Computed values

NbTaSi2 (P4/mmm), on the lattice of HfTaSi2 / PBEsol / theoretical E_gap: 0.00 eV
monoclinic HfWMo2N4 (hafnium tungsten molybdenum nitride) (P2/m, monoclinic), biaxial ε_∥ = +0.5%, (100) plane / SevenNet-l3i5 (machine-learned potential) / energy relative to the unstrained structure: 0.881 meV atom⁻¹ / average in-plane normal stress (+ tensile, − compressive): 2.691 GPa
monoclinic AlGa5P6 (aluminum gallium phosphide) (Cm, monoclinic) / PBEsol / volume per atom: 20.2 Å^3/atom
Hf4CdSnC2 (P-6m2) / SevenNet-l3i5 (machine-learned potential) / G_H: 47.78 GPa / aggregate Young's modulus Y (VRH): 125.3 GPa / C11: 182.3 GPa / C12: 82.38 GPa / C13: 75.49 GPa / C33: 166.9 GPa
hexagonal W2VN3 (tungsten vanadium nitride) (P-6, hexagonal), lattice fixed to that of Ta2VN3 / PBEsol / mean nearest-neighbour (NN) spacing: 2.024 Å / first-shell ⟨d⟩ at the W site: 2.073 Å
trigonal Na2SeO3 (P321, trigonal), biaxial ε_∥ = +0.75%, (0001) plane / PBEsol / cell parameter a: 5.634 Å / cell parameter along the c axis: 6.299 Å / theoretical density: 3.317 g cm⁻³ / mean nearest-neighbour (NN) spacing: 1.953 Å / shortest center-to-vertex distance in the Na coordination polyhedron: 2.382 Å / maximum distance from Na to its first-shell neighbors: 2.499 Å; vs expt.: unstrained Na2SeO3 (monoclinic, P21/c): density = 3.4 g/cm³
tetragonal Ba3HfZr2O9 (barium hafnium zirconium oxide) (P4/mmm, tetragonal) / PBE (remark: doubtful) / directional harmonic mean hole mass ⟨1/m_h*⟩⁻¹: 1.212 m₀
monoclinic GeSi5 (C2/m, monoclinic), uniaxial strain ∥ [010]: -4.5% / MACE-MPA-0 (machine-learned potential) / energy relative to the unstrained structure: 17.66 meV atom⁻¹ / uniaxial stress σ (positive in tension): -5.828 GPa